1. PtSeO4 (C2/c): HSE computed E_gap 3.31 eV
2. Zr6ZnBi2 (P-62m, No. 189): r2SCAN+rVV10 computed E_gap 0.00 eV
3. ScMoO4 (P2/c): r²SCAN computed E_gap 0.38 eV
4. Mg14SnBi (P-6m2): r²SCAN computed E_gap 0.00 eV
5. antiperovskite Er3TlC: HSE (remark: 4f levels left out) computed E_gap 0.00 eV
6. BaBiO(BO3) (Pnma): HSE computed E_gap 4.98 eV
7. Zn3TeSe2 (Cc, No. 9): DD-r2SCANH with spin-orbit coupling computed E_gap 2.37 eV
8. In2TeO6 (indium tellurate) (P42/mnm, No. 136): HSE computed E_gap 2.45 eV
9. ordered Mg0.2Zn0.8Se (I-4, No. 82): HSE computed E_gap 2.71 eV
10. Ti3Ni4Al2 (I4/mmm, No. 139): r²SCAN computed E_gap 0.00 eV
11. BaCuTeF (P4/nmm): HSE computed E_gap 1.94 eV; vs expt.: band gap = 2.3 eV (P4/nmm, 298 K, bulk)
12. Cs3TmS3 (C2/m, No. 12): HSE (remark: 4f levels left out) computed E_gap 3.47 eV
13. Ba3Si2As4 (C2/c, No. 15): HSE computed E_gap 1.33 eV
14. InOBr (indium oxide bromide) (Pmmn, No. 59): HSE computed E_gap 3.32 eV
15. β-trilithium phosphate: HSE computed E_gap 7.99 eV; vs expt.: Li3PO4 (γ, Pnma): band gap = 8.0 eV (single crystal)
16. LiAgCl4 (C2/c, No. 15): HSE computed E_gap 1.62 eV
17. Ba2Zr3S8 (C2/m, No. 12): HSE computed E_gap 2.40 eV
18. BaZn2O3 (Immm, No. 71): TASK computed E_gap 2.91 eV
19. α-cristobalite SiO2 (P41212): evGW0 computed E_gap 9.99 eV; vs expt.: SiO2 (phase not stated): band gap = 9.0 eV (indirect)
20. ScAl3N4 (Pmn21): HSE computed E_gap 5.05 eV
21. BiOS (I4/mmm, No. 139): HSE computed E_gap 1.09 eV
22. K2ZnTiO4 (Pca21, No. 29): HSE computed E_gap 5.38 eV
23. ZnAs2 (zinc diarsenide) (P21/c, No. 14): G0W0 with spin-orbit coupling computed E_gap 0.99 eV; vs expt.: band gap = 0.92 eV
24. RbSn3As3 (Pnma): G0W0 with spin-orbit coupling computed E_gap 1.11 eV